orthorhombic La2 Ni1 Sn4 in No. 38, (010)-oriented surface, d_slab = 6.8 Å | PBEsol | density of states within about 0.2 eV of the Fermi energy 0.852 states/eV per atom
rhombohedral As1 Cd4 P2 Rb1 in No. 166 | r2SCAN | cell length a 4.413 Å | cell parameter along the c axis 37.17 Å
GeO2 in C2/m, (110) surface, 11.3 Å film | SCAN+rVV10 | ionization potential 7.50 eV
rhombohedral Cd1 Mg1 S6 Zn4 in No. 146, neutral missing cadmium atom, 48-atom simulation cell | r2SCAN | average displacement of first-nearest-neighbor atoms away from the defect site -0.147 Å | max. displacement of host atoms 0.163 Å
chalcopyrite CuAlS₂, substitutional cobalt impurity at the aluminum site, substituted fraction x = 1/8 | r2SCAN | cell length a 5.279 Å | cell parameter along the c axis 10.51 Å | average bond length at the dopant site (4 nearest neighbors) 2.259 Å | relative change in volume per atom -0.336 %
orthorhombic Al4 Cu1 Rh3 in No. 47, substitutional lithium impurity at the copper site, substituted fraction x = 1/4 | r2SCAN | cell length a 2.956 Å | unit-cell parameter b 4.221 Å | cell parameter along the c axis 8.472 Å | average bond length at the dopant site (8 nearest neighbors) 2.598 Å | relative change in volume per atom 0.251 %
triclinic Mo1 Pt2 S4 Se1 Te1 in No. 1 | MACE-MPA-0 (machine-learned potential) (remark: doubtful: it includes the strain energy of another functional's geometry) | alloy formation enthalpy from the Cm parent compounds MoPt₂Se₅Te and MoPt₂S₅Te -8.867 meV per atom
Cs3Au2I in P4/mmm | PET-OMat-S (machine-learned potential) | bulk modulus B 10 GPa